Simulation summary

ZrNCl (R-3m, no. 166), nanosheet, 2-layer
functional: HSE06
CBM depth below vacuum: 4.40 eV

Tl2O (R-3m), sheet, 4 layers
functional: r2SCAN+D3(BJ)
mean distance to the closest neighbouring atom: 2.533 Å
separation of the outermost nuclei along the surface normal: 22.30 Å
average interlayer spacing: 6.420 Å

Cu2Al3 (P-3m1, no. 164), (0001) facet, 15.2 Å thick film
functional: revPBE
DOS within ~0.2 eV of EF: 0.332 states/eV per atom

In2GaSe2S (Cm), sheet, 2 layers
functional: MACE-MPA-0+D3(BJ) (machine-learned potential)
cleavage energy: 0.28 J/m²

ordered Mg0.5Cd0.5 (P3m1, no. 156), Li_Mg (site 2 of 3), 8.33% Li doping
functional: LDA
DOS within ~0.4 eV of EF: 0.365 states/eV per atom

W6MoN7 (Cm, no. 8), neutral V_N (site 4 of 7), 42-atom host supercell
functional: PBE
DOS within ~0.4 eV of EF: 0.469 states/eV per atom

BiTeI (P6_3mc, no. 186), nanosheet, 1L
functional: r2SCAN+D3(BJ)
hole effective mass mh* harmonically averaged over directions: 0.744 mₑ

CdSb (Pbca, no. 61), (010) facet, 8.4 Å thick film
functional: PBEsol
CBM depth below vacuum: 3.95 eV

Ga2AlBAs4 (P3m1, no. 156)
functional: PBEsol
unit cell dimension a: 3.833 Å
unit-cell parameter c: 12.81 Å
density: 4.857 g cm⁻³
mean distance to the closest neighbouring atom: 2.308 Å
shortest interatomic contact: 2.090 Å

Pt6Si2Ge (P-6, no. 174)
functional: PET-OMat-S (machine-learned potential)
Debye temperature (elastic): 213.3 K

wurtzite GaP (P63mc), (10-10) surface, 13.5 Å film
functional: PBE+D3(BJ)
E_vac − E_VBM: 5.26 eV
experiment: GaP (F-43m): ionisation energy = 5.83 eV (photothreshold)

In4NPAs2 (R3m, no. 160), neutral V_In (next to 1 N), 32-atom host supercell
functional: PBEsol
DOS within ~0.4 eV of EF: 0.281 states/eV per atom

NiAs, (11-20) film, about 7 Å thick, with Fe for the outermost Ni
functional: AM05
net magnetization: 0.34 μ_B/atom

Heusler LuCu2In (Fm-3m), (110) surface, 4.6 Å film
functional: PBE
DOS within ~0.2 eV of EF: 0.594 states/eV per atom

GaAl2N3 (P3m1, no. 156), (11-20) facet, 6.2 Å thick film
functional: PBEsol
mean distance to the closest neighbouring atom: 1.836 Å
film thickness t from the outermost nuclear positions: 4.842 Å
shortest interatomic contact: 1.785 Å

CaCuP (P63/mmc)
functional: PBEsol
cell volume per atom: 17.9 Å3/atom